Computed values

formula; space group; system; observed; method; remark; formation energy [eV per atom]
AlIn2Ga3N6; C2/m; -; -; PET-OMat-S (machine-learned potential); -; -0.1
ordered InSe0.5S0.5; #160; -; -; PBE+D3(BJ); -; -0.5
4H-SiC; -; -; formation enthalpy = -66.6 kJ/mol (4H); PBE; doubtful: it includes the strain energy of another functional's geometry; -0.3
As1 Ga1 In1 N1; #24; -; -; PET-OMAD-S (machine-learned potential); -; -0.1
Cd3 Se1 Te2; #119; -; -; AM05; doubtful: it includes the strain energy of another functional's geometry; -0.5
Nb1 Se1 Te1; #164; -; -; PBE+D3(BJ); -; -0.6
HfZrTiN3; P3m1; -; -; PET-MAD-S 1.6 (machine-learned potential); -; -1.9
ordered Si0.5Ge1.5N2O; #1; -; -; LDA; doubtful: it includes the strain energy of another functional's geometry; -1.2
In2 Pt1; #225; -; -; PET-OMAD-S (machine-learned potential); -; -0.5
ordered SnSe0.5Te0.25S0.25; #12; -; -; PBEsol; -; -0.4
ordered Hf0.5Ti0.5C; #123; -; -; PBEsol; -; -0.9
C1 N1 Nb1 Ti1; #156; -; -; PET-OMAD-S (machine-learned potential); -; -0.9
ordered ZnSi0.5Ge0.5P2; #82; -; -; revPBE; -; -0.3
C2 Ge1 Pb3; #20; -; -; PET-OMat-S (machine-learned potential); -; 1.1
Mo1 O9 Te1 W1; #156; -; -; PBEsol; -; -1.7
ordered In0.8Ga0.2Sb0.4As0.6; #8; -; -; r²SCAN; -; -0.3
Al4P3Sb; Pmm2; -; -; PBE; -; -0.5
W3MoSe6Te2; Pm; -; -; r2SCAN+D3(BJ); -; -0.5
Bi2 Ge1 Se4; #160; 2D slab, 1 layer; -; rev-vdW-DF2; -; -0.3
Al1 Ge2 Sb1 Se5; #156; -; -; LDA; doubtful: it includes the strain energy of another functional's geometry; -0.4
HfTe2; P-3m1; -; -; r²SCAN; doubtful: it includes the strain energy of another functional's geometry; -1.0
Bi3 Th5; #193; -; -; PBEsol; -; -0.4
Al1 O9 P3; #9; -; -; PBE+D3; doubtful: it includes the strain energy of another functional's geometry; -2.3
ordered In0.5Al0.25Ga0.25P0.75As0.25; #8; -; -; PET-OMat-S (machine-learned potential); -; -0.3